First-principles data

monoclinic ZrO2, Nb_Zr–H_i pair, charge +1, spin 1/2, about C1 symmetry, nucleus: Zr with 7 O at 2.05 to 2.26 Å, 3.54 Å from the atom with the most spin
functional: r2SCAN on HSE06 geometries
remark: hardly checked against measurements for such a metal; the isotropic part lacks core polarization; in a test radical the isotropic part was over 25% off the all-electron value
axial ⁹¹Zr hyperfine coupling b (A∥ = a + 2b): -0.40 MHz

ZrHfO4 (Pc, No. 7), point defect W_Hf, polar orthorhombic phase, Hf and Zr in alternate (001) planes, charge -2, spin 1, about C1 symmetry, nucleus: Zr with 7 O at 2.06 to 2.33 Å and 1 W at 2.87 Å, 2.87 Å from the atom with the most spin
functional: DD-PBE0 on HSE06 geometries
remark: hardly checked against measurements for such a metal; this charge is never the stable one; the isotropic part lacks core polarization
axial ⁹¹Zr hyperfine coupling b (A∥ = a + 2b): 1.78 MHz